Compound  Symmetry  Theory  Result
Zr2CP  #194  r2SCAN meta-GGA  imaginary part of the interband dielectric function at 3 eV 14; imaginary part of the interband dielectric function at 5 eV 9.7
MnCaB2O5  #14  HSE06 hybrid DFT  highest Mn on-site moment magnitude within atom-centered spheres 4.26 μB
Cd2Mg2Te3Se  #5  r2SCAN+rVV10  energy separation ΔE to the next valence band 0.01 eV
ZnAu10Mg6  #162  r2SCAN meta-GGA  density of states at the Fermi energy including spin-orbit interaction 0.34 per eV per atom
Au4Ag2Pd  #65  r2SCAN meta-GGA  E_form -0.03 eV/atom
Au4Ag4Sr3  #71  r2SCAN meta-GGA  strontium 4d density of states at the Fermi energy per eV per strontium atom 0.41; silver 4d density of states at the Fermi energy per eV per silver atom 0.036; gold 5d density of states at the Fermi energy per eV per gold atom 0.046
GaInAg14  #38  r2SCAN meta-GGA  ħω_p 7.18 eV; root-mean-square Fermi velocity 11.1 ×10⁵ m/s; λ × ρ_0 11.4 ×10⁻¹⁶ Ω m²; min. plasma freq. 6.63 eV; largest intraband plasma frequency 7.65 eV; resistivity × MFP along the best axis 9.73 ×10⁻¹⁶ Ω m²
Hf2IrGe  P21/m  r2SCAN meta-GGA  single-crystal elastic constant C44 95.4 GPa; single-crystal elastic constant C55 62.0 GPa; single-crystal elastic constant C66 97.9 GPa; single-crystal elastic constant C15 -29.5 GPa; single-crystal elastic constant C25 -5.4 GPa; single-crystal elastic constant C35 -20.1 GPa